Simulation summary

## SiO2(101) surface in the α-cristobalite phase with a silanol number of 4.9 OH/nm² (single silanols), etch step (*O)3SiF + H2(g) → (*O)2SiHF + *OH (H2 breaking the Si-O back bond), 1.63 nm² supercell
r²SCAN+rVV10 results
remark: charges from the smooth valence density
net charge of the gas-derived atoms at the transition state from Bader analysis: -0.02 e
Bader charge summed over all atoms from the incoming gas in the adsorbed-product configuration: 0.04 e

## cubic In2O3 (Ia-3) doped with 1.9×10²¹ cm⁻³ Sb (6.25% of the In sites), neutral dopant in a periodic supercell, site coordinated by 6 O, undoped r2SCAN lattice parameters, without SOC
HSE06 on r²SCAN geometries results
remark: not checked against measurements
computed mean energy of the Sb s level in the gap (above the valence band edge): 2.43 eV
computed bottom of the Sb s level in the gap (above the valence band edge): 2.37 eV
computed top of the Sb s level in the gap (above the valence band edge): 2.59 eV
filling of the Sb s level in the gap: 100 %
share on Sb of the Sb s level in the gap: 31 %

## BeO (P63mc), I2 stacking fault on (0001), under 3% tensile strain along the plane's normal, counting the work against that constant stress
HSE06 on r²SCAN geometries results
electron potential energy discontinuity at the fault, positive if higher on the cation-face side: -0.196 eV

## amorphous phase of In-Ga-Zn-O with 2:2:1 cation stoichiometry, Ga atom (bonded to 4 O; 2.87 Å from the defect) at interstitial H (charge +1; as a hydroxyl; nearest metals Ga at 2.4 Å, Zn at 2.5 Å, Ga at 2.5 Å, Ga at 2.8 Å and In at 2.9 Å)
DFT-r2SCAN results
remark: not checked against measurements; a learned potential made the glass; includes a lasting rearrangement of the glass; without the cell's charged background, about 0.2 eV higher per unit of positive charge; with the core hole its sign may differ
Ga 1s XPS binding energy shift (initial-state approximation) referenced to the mean of all Ga sites in the defect-free film: 0.10 eV
ΔEB(Ga 1s, initial state) with respect to the same site in the defect-free cell: 0.16 eV

## amorphous phase of In-Ga-Zn-O with 5:1:6 cation stoichiometry, O atom (bonded to 1 In, 1 Ga and 2 Zn; 2.72 Å from the defect) at interstitial H (charge +1; as a hydroxyl; nearest metals Zn at 2.2 Å, Zn at 2.3 Å, Zn at 2.4 Å, In at 2.8 Å and In at 2.9 Å)
LAK on r²SCAN geometries results
remark: such values missed their lab check; a learned potential made the glass
nuclear quadrupole coupling constant C_Q of ¹⁷O: -2.27 MHz

## polar o-phase of Hf0.5Zr0.5O2 (Pca2₁), (111)-oriented film at -1% biaxial strain, single Hf16Zr16O64 special quasirandom structure
r²SCAN+rVV10 results
average Z*_Born(Hf): 5.25 e
average Z*_Born(Zr): 5.34 e
average Z*_Born(O): -2.65 e

## gas-phase dissociation AlMe(OH) → AlMe + OH
r²SCAN-D4//ωB97X-D3(BJ) results
remark: not checked against measurements
dissociation energy at 0 K: 4.18 eV

## a-InGaZnO4, O atom (bonded to 2 In, 1 Ga and 1 Zn; 3.28 Å from the defect) at interstitial H (charge -1; as a hydroxyl; nearest metals Zn at 2.6 Å, Zn at 2.7 Å, In at 2.7 Å, Ga at 3.1 Å and Ga at 3.3 Å)
HSE06 on r²SCAN geometries results
remark: such values missed their lab check; a learned potential made the glass; metals trap two of the electrons, and in HSE06 such forms are almost never as stable as charge +1; includes a lasting rearrangement of the glass; the sign means little, as η is near 1
nuclear quadrupole coupling constant C_Q of ¹⁷O: 3.31 MHz